crystal	symmetry	functional	theoretical Eg [eV]
KTlBiF6	Pmmm	HSEsol	2.9
Sn2V3S6	R-3	HSE	1.7